| compound | space group | case | method | remark | result |
|---|---|---|---|---|---|
| CoCuSi2 | Fm-3m | - | r2SCAN+rVV10 | - | volume per atom 11 Å³/atom |
| LiSrTl | P63/mmc | wavelength: 300, thickness: 10 | DFT-PBEsol | - | minimum plasma energy over polarizations 3.00 eV; E_p,mid/E_p,max of the three principal plasma energies 0.72; photon-energy span of the optically clear window above the lowest-lying plasmon mode 0.00 eV; R at 300 nm 43 %; localized surface plasmon resonance quality factor −ε_1/ε_2 at 300 nm 0.41; lightness index L* 83 |
| NaBO₂ | R3̄c | element: Na | r2SCAN, harmonic | - | frequency of the lowest-lying optic mode at the Brillouin-zone centre (r²SCAN, imaginary taken as negative) 61 1/cm; maximum Γ-point phonon frequency ω_max (r²SCAN, no non-analytic term correction) 1582 1/cm; lowest cell-doubling phonon frequency (r2SCAN, negative if imaginary) 62 1/cm; largest-magnitude imaginary frequency in the r2SCAN phonon spectrum (shown as negative, 0 if none) 0 1/cm; highest phonon frequency calculated with r2SCAN 1589 1/cm; mode-averaged phonon frequency ω_avg from the r2SCAN meta-GGA 527 1/cm |
| CaTaN₂ | P6₃/mmc | - | DFT (r2SCAN) | - | volume per atom 12 Å³/atom |
| ZrRhSi | Pnma | - | r2SCAN, from the optical spectrum | - | intraband plasma frequency 3.01 eV |
| NaCaAs | P4/nmm | - | DFT (r2SCAN) | - | clamped-ion dielectric permittivity ε(∞) 7.53; frequency of the lowest-lying optic mode at the zone centre 94 1/cm; max. Gamma-point phonon frequency (incl. LO/TO splitting) 242 1/cm; mean infrared-active phonon frequency 141 1/cm |
| LiMgSCl | P4/mmm | - | DFT (r2SCAN) | - | formation enthalpy -1.8 eV atom⁻¹ |
| Be₂VO₃F₃ | P2₁ | - | DFT (r2SCAN) | without LO-TO splitting | highest phonon wavenumber at q = 0 (without LO–TO splitting) 1040 1/cm |
| Rb2Pb2O3 | I213 | - | HSE06 with spin-orbit coupling | - | HSE06 single-axis weight of the spin polarisation at the bottom of the conduction band 33 %; CBM spin splitting (HSE06) 31 meV; bandgap calculated using HSE06 with SOC 1.88 eV; VBM spin splitting (HSE06) 0.000 meV; CBM Rashba splitting coefficient calculated with HSE06 0.57 eV Å; VBM Rashba splitting coefficient calculated with HSE06 0.01 eV Å |
| CsBiF₆ | R3̄ | - | DFT (r2SCAN) | without LO-TO splitting | highest phonon wavenumber at q = 0 (without LO–TO splitting) 551 1/cm |
| half-Heusler PrPdBi | - | - | r2SCAN+rVV10 | 4f moments left out | magnetic moment 0.0 Bohr magnetons per atom |
| CsAlAs₂O₇ | P2₁/c | - | r2SCAN+rVV10 | - | density 4.43 g/cm³; decomposition energy (negative if stable) -8 meV per atom; cohesive energy (E_coh) 4.79 eV atom⁻¹ |